Calculated properties

Compound; Symmetry; Functional; Remark; Result
Sr3SeS2; P-3m1; r2SCAN+rVV10; -; "elastic stiffness constant C11 94.6 GPa; elastic stiffness constant C12 25.9 GPa; elastic stiffness constant C13 34.5 GPa; elastic stiffness constant C33 86.0 GPa; elastic stiffness constant C44 43.2 GPa; elastic stiffness constant C14 12.1 GPa"
SnMnO4; I41md; r2SCAN+U; -; "elastic stiffness constant C11 444 GPa; elastic stiffness constant C12 21.6 GPa; elastic stiffness constant C13 147 GPa; elastic stiffness constant C33 464 GPa; elastic stiffness constant C44 120 GPa; elastic stiffness constant C66 30.4 GPa"
Au2BaS2; I41/amd; r2SCAN+rVV10; -; "elastic stiffness constant C11 73.2 GPa; elastic stiffness constant C12 10.3 GPa; elastic stiffness constant C13 31.0 GPa; elastic stiffness constant C33 108 GPa; elastic stiffness constant C44 4.4 GPa; elastic stiffness constant C66 5.1 GPa"
Au2Sb; C2/m; DFT-r2SCAN; -; "elastic stiffness constant C44 31.2 GPa; elastic stiffness constant C55 19.3 GPa; elastic stiffness constant C66 41.3 GPa; elastic stiffness constant C15 -0.3 GPa; elastic stiffness constant C25 -7.3 GPa; elastic stiffness constant C35 -1.1 GPa"
Ru3CoLa2; R-3m; DFT-r2SCAN; elastically unstable; "elastic stiffness constant C11 154 GPa; elastic stiffness constant C12 154 GPa; elastic stiffness constant C13 95.4 GPa; elastic stiffness constant C33 169 GPa; elastic stiffness constant C44 20.8 GPa; elastic stiffness constant C14 6.1 GPa"
MnNiAg2O4; P2/m; r2SCAN+U; -; "elastic stiffness constant C44 13.1 GPa; elastic stiffness constant C55 13.8 GPa; elastic stiffness constant C66 71.9 GPa; elastic stiffness constant C15 0.3 GPa; elastic stiffness constant C25 -1.5 GPa; elastic stiffness constant C35 -6.2 GPa"
Al3GdC3; P63/mmc; DFT-r2SCAN; -; "elastic stiffness constant C11 352 GPa; elastic stiffness constant C12 81.8 GPa; elastic stiffness constant C13 70.2 GPa; elastic stiffness constant C33 332 GPa; elastic stiffness constant C44 150 GPa"
BaTe2; C2/c; r2SCAN+rVV10; -; "elastic stiffness constant C11 70.1 GPa; elastic stiffness constant C12 19.4 GPa; elastic stiffness constant C13 16.0 GPa; elastic stiffness constant C22 34.9 GPa; elastic stiffness constant C23 24.0 GPa; elastic stiffness constant C33 38.8 GPa"